We ran r²SCAN on Nb3C (space group Pmmn) and found that its enthalpy of formation is -0.36 eV per atom.
We ran r²SCAN+rVV10 on Sr2SnSe4(010) surface (space group Ama2) and found that its surface energy per unit area is 0.52 J/m^2.
When SrCa3Hf4O12 (space group Pm) is calculated with r²SCAN, the mass density is 7.14 g/cm^3, the formation energy with respect to competing phases is 8 meV per atom and the cohesion energy is 7.02 eV per atom.
We ran HSE06 on TlIn5Se7 (space group P21/m) and found that its calculated direct band gap is 0.77 eV.
We ran r²SCAN, from the optical spectrum on MgZr2N3 (space group Pnma) and found that its ħω_p (Drude) is 4.72 eV.
When Hf2Se (dihafnium selenide) (space group P63/mmc) is calculated with r²SCAN+rVV10, the hyperbolic bandwidth is 0.00 eV, the CIELAB chroma C*_ab is 2, the CIELAB lightness is 73, the a* (redness/greenness) is -1, the yellowness (b*) is 1 and the smallest eigenvalue of the plasma frequency tensor is 1.55 eV.
When GdV2O4 (space group I41/amd) is calculated with HSE06, the calculated VBM–CBM gap is 0.00 eV.
When CdAsP (space group I212121) is calculated with r²SCAN, the mass density is 5.06 g/cm^3, the formation energy with respect to competing phases is 30 meV per atom and the cohesion energy is 2.59 eV per atom.
We ran r²SCAN on ZrNb4 (space group C2/m) and found that its mass density is 8.13 g/cm^3, its formation energy with respect to competing phases is 64 meV per atom, its cohesion energy is 6.22 eV per atom and its density of states at the Fermi level is 1.49 per eV per atom.
We ran r²SCAN on Sc2CO (space group R-3m) (remark: only rough, in a semimetal) and found that its principal plasma energy ratio ħω_p,mid/ħω_p,max is 1.
When Mg4Te3Se (space group P-4m2) is calculated with r²SCAN, the clamped-ion permittivity ε_∞ computed with the r2SCAN functional is 4.82.
When Sc2GeSe (space group R-3m) is calculated with Boltzmann equation in r²SCAN (remark: without scattering by electrons; metallic, and in good metals electrons carry most of the heat; the lattice part leaves out scattering by electrons, so may be too high), the Wiedemann–Franz estimate of the electron thermal conductivity in r2SCAN at 300 K is 29.00 W/(m·K), the κ_L anisotropy (max/min) at 300 K from the r²SCAN phonon BTE is 1.08, the lattice thermal conductivity along the least conductive direction at 300 K (BTE, r2SCAN) is 13.90 W/(m·K) and the average lattice thermal conductivity at 300 K (r2SCAN) is 14.6 W/(m·K).